{"formula": "Al2PuBr8", "sg": "C2/c", "xc": "r2SCAN+rVV10", "ΔHf [eV/atom]": -1.41}
{"formula": "Ca2VN3", "sg": "C2/c", "xc": "r2SCAN shifted to the HSE06 gap", "refractive index at 40° from [001] at a wavelength of 589 nm": 2.67, "n (E ∥ b, λ = 589 nm)": 2.70, "refractive index at 589 nm for light polarized at 38° to a": 2.77}
{"formula": "Ti2CoPd", "sg": "P4/mmm", "xc": "r2SCAN", "mean imaginary part of the interband dielectric function from 800 to 2500 nm": 35}
{"formula": "KUS2", "sg": "R-3m", "xc": "HSE06", "computed minimum direct band gap [eV]": 0.11}
{"formula": "Cs2RbPbBr5", "sg": "Immm", "xc": "r2SCAN+rVV10", "ΔHf [eV/atom]": -1.65}
{"formula": "Fe2Ni3", "sg": "C2/m", "xc": "r2SCAN", "remark": "metallic, and in good metals electrons carry most of the heat", "Pugh's ratio B/G": 2.69, "longitudinal speed of sound [km/s]": 5.88, "shear wave velocity [km/s]": 2.93, "Debye-averaged speed of sound [km/s]": 3.29, "Debye temperature θD [K]": 439, "minimum phonon thermal conductivity [W m-1 K-1]": 1.3}
{"formula": "PdSn4", "sg": "P4/nbm", "xc": "r2SCAN", "imaginary part of the interband dielectric function at 3 eV": 14, "imaginary part of the interband dielectric function at 5 eV": 5.1}
{"formula": "Ca2MgAu6", "sg": "P-3m1", "xc": "r2SCAN", "imaginary part of the interband dielectric function at 0.5 eV": 77, "imaginary part of the interband dielectric function at 0.75 eV": 40, "imaginary part of the interband dielectric function at 1 eV": 32, "imaginary part of the interband dielectric function at 1.25 eV": 22, "imaginary part of the interband dielectric function at 1.5 eV": 17, "imaginary part of the interband dielectric function at 2 eV": 12}